RbAgPuCl₆ (P3̄1c)
functional: r2SCAN+U
energy above hull: 14 meV/atom
density: 3.55 g/cm³

Ba₂In₃Ga₄Ge (P4̄m2)
functional: DFT-r2SCAN
nearest neighbours (In–Ga): 2.73 Å
nearest neighbours (Ga–Ge): 2.77 Å
nearest neighbours (Ba–In): 3.65 Å

Ni₂Rh₄IrPt (P4/mmm)
functional: DFT-r2SCAN
electrons per atom (filled shells, Pt 5d): 8.9
band centre from the Fermi level (filled shells, Pt 5d): -3.95 eV

LaAgAuSi₂ (I4̄m2)
functional: DFT-r2SCAN
colour CIELAB (L*): 75
colour CIELAB (a*): -1
colour CIELAB (b*): -2
colour CIELAB (C*): 2

C16H10N4O5 (C2/c)
functional: r2SCAN+rVV10
electron density of states mass: 4.2 m_e
effective density of conduction states at 300 K: 2.1e+20 per cm³
distance to the next conduction band: 0.01 eV
hole mass: 3.5 m_e
hole density of states mass: 3.5 m_e
effective density of valence states at 300 K: 1.7e+20 per cm³

SrAg₂Te₂ (C2/c)
functional: r2SCAN+rVV10
formation energy: -0.77 eV/atom

HfTiTaPd (P4mm)
functional: DFT-r2SCAN
formation energy: -0.31 eV/atom

CoNi₆Sn (P6̄m2)
functional: DFT-r2SCAN
unscreened plasma energy of free electrons: 4.21 eV
least unscreened plasma energy over polarisations: 3.84 eV
lowest plasmon: 13.63 eV
plasmonic quality −ε1/ε2 at 633 nm: 0.51
sunlight absorbed by an opaque piece: 32 %
daylight through a 10 nm film: 22 %

Sn₂SbTe₄ (Cmmm), Sn-119 Mossbauer data
functional: r2SCAN+rVV10
isomer shift against CaSnO3 or SnO2 (Sn): 3.06 mm/s
quadrupole splitting (Sn): 0.29 mm/s
field gradient Vzz (Sn): -3.54 ×10²¹ V/m²
field gradient's asymmetry (Sn): 0.09

Ni₆Rh₅Pt (Immm)
functional: DFT-r2SCAN
states at Fermi level with spin-orbit coupling: 1.07 per eV per atom
cohesive energy with spin-orbit coupling: 4.89 eV/atom

ZrNb₅Ru₆ (P2/m)
functional: DFT-r2SCAN
electrons per atom (filled shells, Zr 4d): 2.9
band centre from the Fermi level (filled shells, Zr 4d): -3.15 eV
electrons per atom (filled shells, Nb 4d): 4.0
band centre from the Fermi level (filled shells, Nb 4d): -2.89 eV
electrons per atom (filled shells, Ru 4d): 7.3
band centre from the Fermi level (filled shells, Ru 4d): -2.91 eV

Ca₂Au₂Sb (Immm)
functional: r2SCAN+rVV10
bulk modulus: 63 GPa

CoAuSe₂ (P2₁/m)
functional: DFT-r2SCAN
formation energy: -0.26 eV/atom

LaCu2AlSi (P4/nmm)
functional: DFT-r2SCAN
states at the Fermi level per eV per atom of its element (La 5d): 0.72
states at the Fermi level per eV per atom of its element (La 4f): 0.075
states at the Fermi level per eV per atom of its element (Cu 3d): 0.13
states at the Fermi level per eV per atom of its element (Al 3p): 0.40
states at the Fermi level per eV per atom of its element (Si 3p): 0.38

Ni₂Pd₅ (I4/mmm)
functional: DFT-r2SCAN
remark: metallic, and in good metals electrons carry most of the heat
bulk over shear modulus: 2.98
longitudinal sound speed: 4.96 km/s
transverse sound speed: 2.39 km/s
mean sound speed: 2.68 km/s
Debye temperature: 333 K
minimum lattice thermal conductivity: 0.94 W/(m K)

Eu(SO4)(OH) (P21/c)
functional: DFT-r2SCAN
shear modulus: 33.2 GPa
Young's modulus: 87.5 GPa
Poisson ratio: 0.32
density: 4.92 g/cm³
hydrostatic bulk modulus: 78.3 GPa
universal anisotropy index: 2.5

ScNiRhIr (Pmmm)
functional: DFT-r2SCAN
states at Fermi level with spin-orbit coupling: 0.90 per eV per atom
cohesive energy with spin-orbit coupling: 5.61 eV/atom

Rh₉Ir₂Cu (P4/mmm)
functional: DFT-r2SCAN
remark: metallic, and in good metals electrons carry most of the heat
bulk over shear modulus: 1.88
longitudinal sound speed: 5.90 km/s
transverse sound speed: 3.29 km/s
mean sound speed: 3.67 km/s
Debye temperature: 457 K
minimum lattice thermal conductivity: 1.2 W/(m K)

CuSb₂F₈ (C2/m)
functional: r2SCAN+rVV10
distance to the next valence band of its spin: 0.06 eV

KSmIn2Br6 (R3)
functional: r2SCAN+rVV10 shifted to the HSE06 gap
remark: 4f levels left out
onset of direct absorption at 1 per μm: 4.14 eV
computed onset above band gap: 0.12 eV
onset of direct absorption at 10 per μm: 4.17 eV
direct absorption at 589 nm: 0.00 per μm
efficiency of an ideal solar cell 0.5 μm thick by direct absorption: 0.0 %

chromium thiophosphate (P1̄)
functional: r2SCAN+rVV10
gap slope with pressure: -41.5 meV/GPa
computed gap slope with log volume: 0.63 eV
computed least direct gap slope with log volume: 0.08 eV
log moment slope with log volume: 0.07
hydrostatic bulk modulus: 15.2 GPa

Zr2MnRu (P4/mmm)
functional: DFT-r2SCAN
interband ε2 (0.5 eV): 62
interband ε2 (0.75 eV): 50
interband ε2 (1 eV): 58
interband ε2 (1.25 eV): 46
interband ε2 (1.5 eV): 31
interband ε2 (2 eV): 23

HfNiRhSn (F4̄3m), Sn-119 Mossbauer data
functional: DFT-r2SCAN
isomer shift against CaSnO3 or SnO2 (Sn): 1.22 mm/s
quadrupole splitting (Sn): 0.00 mm/s

VAsO4 (P21/c)
functional: DFT-r2SCAN
mean Bader charge (V): 1.99 e
mean Bader charge (As): 2.86 e
mean Bader charge (O): -1.21 e